First-principles data

Calculations on a pair of neutral Si and K atoms in vacuum (lowest electronic state found, unrestricted calculation) with scalar-relativistic r2SCAN yield a S² expectation value at an internuclear distance of 1.6 Å of 0.77, a S² expectation value at an internuclear distance of 1.8 Å of 0.77, a S² expectation value at an internuclear distance of 2 Å of 0.77, a S² expectation value at an internuclear distance of 2.2 Å of 3.75, a S² expectation value at an internuclear distance of 2.4 Å of 3.75 and a S² expectation value at an internuclear distance of 2.6 Å of 3.75.
Calculations on an isolated pair of neutral B and V atoms (lowest electronic state found, spin-unrestricted) with scalar-relativistic r2SCAN yield a S² expectation value at an internuclear distance of 0.1 Å of 2.00, a S² expectation value at an internuclear distance of 0.125 Å of 1.00, a S² expectation value at an internuclear distance of 0.15 Å of 1.00, a S² expectation value at an internuclear distance of 0.2 Å of 1.00, a S² expectation value at an internuclear distance of 0.25 Å of 1.00 and a S² expectation value at an internuclear distance of 0.3 Å of 1.00.
With scalar-relativistic r2SCAN, we obtain for a pair of neutral Cr atoms in vacuum (lowest electronic state found, unrestricted calculation) a S² expectation value at an internuclear distance of 1.8 Å of 3.28.
Calculations on an isolated pair of neutral Br and Tc atoms (lowest electronic state found, spin-unrestricted) with scalar-relativistic r2SCAN yield a S² expectation value at an internuclear distance of 2.2 Å of 6.02.
Calculations on a pair of neutral O and Si atoms in vacuum (lowest electronic state found, unrestricted calculation) with scalar-relativistic r2SCAN yield a S² expectation value at an internuclear distance of 0.35 Å of 2.01, a S² expectation value at an internuclear distance of 0.4 Å of 2.01, a S² expectation value at an internuclear distance of 0.45 Å of 2.01, a S² expectation value at an internuclear distance of 0.5 Å of 2.01, a S² expectation value at an internuclear distance of 0.6 Å of 2.01 and a S² expectation value at an internuclear distance of 0.7 Å of 2.02.
Calculations on a pair of neutral Na and Ba atoms in vacuum (lowest electronic state found, unrestricted calculation) with scalar-relativistic r2SCAN yield a S² expectation value at an internuclear distance of 1.1 Å of 0.89, a S² expectation value at an internuclear distance of 1.2 Å of 0.88, a S² expectation value at an internuclear distance of 1.3 Å of 0.87, a S² expectation value at an internuclear distance of 1.4 Å of 0.87, a S² expectation value at an internuclear distance of 1.5 Å of 0.88 and a S² expectation value at an internuclear distance of 1.6 Å of 1.04.
Calculations on a pair of neutral Ar and Ca atoms in vacuum (lowest electronic state found, unrestricted calculation) with scalar-relativistic r2SCAN yield a S² expectation value at an internuclear distance of 1.8 Å of 0.00, a S² expectation value at an internuclear distance of 2 Å of 0.00, a S² expectation value at an internuclear distance of 2.2 Å of 0.00, a S² expectation value at an internuclear distance of 2.4 Å of 0.00, a S² expectation value at an internuclear distance of 2.6 Å of 0.00 and a S² expectation value at an internuclear distance of 2.8 Å of 0.00.
With scalar-relativistic r2SCAN, we obtain for a pair of neutral K and Sb atoms in vacuum (lowest electronic state found, unrestricted calculation) a S² expectation value at an internuclear distance of 0.25 Å of 1.00, a S² expectation value at an internuclear distance of 0.3 Å of 0.00, a S² expectation value at an internuclear distance of 0.35 Å of 2.00, a S² expectation value at an internuclear distance of 0.4 Å of 2.01, a S² expectation value at an internuclear distance of 0.45 Å of 2.01 and a S² expectation value at an internuclear distance of 0.5 Å of 2.02.
Calculations on a pair of neutral Cl and V atoms in vacuum (lowest electronic state found, unrestricted calculation) with scalar-relativistic r2SCAN yield a S² expectation value at an internuclear distance of 1.8 Å of 6.02 and a S² expectation value at an internuclear distance of 2 Å of 6.02.
With scalar-relativistic r2SCAN, we obtain for a pair of neutral Se and Os atoms in vacuum (lowest electronic state found, unrestricted calculation) a S² expectation value at an internuclear distance of 1.4 Å of 0.00, a S² expectation value at an internuclear distance of 1.5 Å of 0.00, a S² expectation value at an internuclear distance of 1.6 Å of 0.00, a S² expectation value at an internuclear distance of 1.8 Å of 2.02 and a S² expectation value at an internuclear distance of 2 Å of 6.03.
Calculations on a pair of neutral Mg and La atoms in vacuum (lowest electronic state found, unrestricted calculation) with scalar-relativistic r2SCAN yield a S² expectation value at an internuclear distance of 0.6 Å of 3.76, a S² expectation value at an internuclear distance of 0.7 Å of 8.76, a S² expectation value at an internuclear distance of 0.8 Å of 8.76, a S² expectation value at an internuclear distance of 0.9 Å of 8.76, a S² expectation value at an internuclear distance of 1 Å of 8.76 and a S² expectation value at an internuclear distance of 1.1 Å of 8.75.
With scalar-relativistic r2SCAN, we obtain for a pair of neutral Be and Kr atoms in vacuum (lowest electronic state found, unrestricted calculation) a S² expectation value at an internuclear distance of 0.8 Å of 0.00, a S² expectation value at an internuclear distance of 0.9 Å of 0.00, a S² expectation value at an internuclear distance of 1 Å of 0.00, a S² expectation value at an internuclear distance of 1.1 Å of 0.00, a S² expectation value at an internuclear distance of 1.2 Å of 0.00 and a S² expectation value at an internuclear distance of 1.3 Å of 0.00.